First-principles data

Formula, Space group, System, Method, Result
HfZrI8, P2, -, DFT (r2SCAN), shear modulus 4 GPa; Young's modulus 10 GPa
CMoW (012) surface, No. 29, -, DFT (r2SCAN), surface energy 2.72 J/m²
Co₈Li₃Si₈Ti₃V₅ (101) surface, No. 25, spin-restricted, DFT (r2SCAN), surface energy 2.20 J/m²
F₅RbSi, No. 14, -, hybrid DFT (HSE06), calculated band gap 10.06 eV
LiCa3YMg3SeS7, R3m, -, DFT (r2SCAN), density 2.98 g/cm³; energy above competing phases 34 meV/atom; cohesive energy 4.55 eV/atom
FeLaSi₂, No. 63, -, DFT (r2SCAN), largest atomic moment 2.28 μB; magnetisation 0.00 T; size of the spin polarisation at Fermi level 0.00 %; lead of parallel spins over the best other order -22 meV per magnetic atom
LiNiSn (10-1) surface, No. 11, spin-restricted, DFT (r2SCAN), work function 4.13 eV
Pd3Cu2Au4Sn, Cmmm, (010) surface, r2SCAN+rVV10, surface energy 1.25 J/m²
Co₃Ni₅O₈, No. 229, -, r2SCAN+U, formation energy -1.23 eV per atom
SnTe₂₇Zn₂₆, No. 156, -, r2SCAN+rVV10, volume 28.5 Å³ per atom
Ba₂Cu₃O₅, No. 65, -, r2SCAN+U, shear modulus 50 GPa; Young's modulus 129 GPa
KNdSeTe, No. 160, -, r2SCAN+rVV10, formation energy -1.84 eV per atom
AlRu₂Si₂ (102) surface, No. 123, -, DFT (r2SCAN), work function 4.77 eV
CdMnNi₂Sb₂ (112) surface, No. 122, -, DFT (r2SCAN), surface energy 1.03 J/m²
B₂NiO₆Sn, No. 148, -, DFT (r2SCAN), volume 9.4 Å³ per atom
Ge₄O₃₂RhSbSn₁₀, No. 42, -, hybrid DFT (HSE06), volume 11.2 Å³ per atom
GeSnY (151) surface, No. 63, -, DFT (r2SCAN), work function 3.60 eV
BaSe₄Ta₂, No. 57, -, r2SCAN+rVV10, volume 24.7 Å³ per atom
Mo₆O₁₇, No. 164, -, r2SCAN+rVV10, volume 14.3 Å³ per atom
HoRhBi, P-62m, face: (0 0 1), DFT (r2SCAN), mean surface energy of the equilibrium shape 0.87 J/m²; share of the equilibrium shape on its main form of face 77 %; flatness of the equilibrium shape 1.11; elongation of the equilibrium shape 1; sphericity of the equilibrium shape 0.93; formation energy of a 5 nm particle -0.684 eV per atom
RbKBaSiTe4, I222, -, r2SCAN+rVV10, formation energy -1.09 eV per atom
As₁₅BeIn₁₅S, No. 160, -, HSEsol, magnetic moment 0.00 μB per atom
Ca₂F₆Th, No. 194, -, r2SCAN+rVV10, volume 14.4 Å³ per atom
Al₅N₄Sc₈, No. 176, -, DFT (r2SCAN), magnetic moment 0.00 μB per atom